DFT results

With MEAM (force field), we obtain for zinc-blende AlN ([110], [001] shear strain component = +3%) an E(ε) − E(0) of 2.868 meV/atom and a shearing stress of 2.947 GPa. With PET-MAD-S 1.6 (machine-learned potential), we obtain for TaAsP (space group P2/c, monoclinic) (uniaxial strain ε = +1.6% along [010]) an E(ε) − E(0) of 2.026 meV/atom and a longitudinal stress in uniaxial tension (+) or compression (−) of 2.381 GPa. With r²SCAN, we obtain for Bi2Ba2O5 (space group Ima2, orthorhombic) (under biaxial strain of -4.5% in the (001) plane) an E(ε) − E(0) of 37.44 meV/atom and a ⟨σ∥⟩ (tension positive) of -6.978 GPa. Calculations on delta-AuSn (space group P63/mmc) (-2% biaxial strain in the (0001) plane) with AM05 (remark: doubtful) yield an E(ε) − E(0) of 9.435 meV/atom. Calculations on InZnGeAs3 (space group Cm, monoclinic) (under biaxial strain of -1.5% in the (001) plane) with MACE-MPA-0 (machine-learned potential) yield an E(ε) − E(0) of 2.689 meV/atom and a ⟨σ∥⟩ (tension positive) of -1.135 GPa. With CHGNet 0.3.0 (machine-learned potential), we obtain for Ba5Hf4O13 (space group I4/mmm) (+1% uniaxial strain along [001]) an E(ε) − E(0) of 0.861 meV/atom and a longitudinal stress in uniaxial tension (+) or compression (−) of 1.701 GPa. Calculations on GeS2 (space group P4_2/nmc, tetragonal) (uniaxial strain ε = +1% along [001]) with rVV10 yield an E(ε) − E(0) of 0.134 meV/atom and a longitudinal stress in uniaxial tension (+) or compression (−) of 0.268 GPa. With r²SCAN, we obtain for WIn6O12 (space group R-3, rhombohedral) (under biaxial strain of +1.6% in the (10-10) plane) an E(ε) − E(0) of 4.584 meV/atom and a ⟨σ∥⟩ (tension positive) of 3.840 GPa.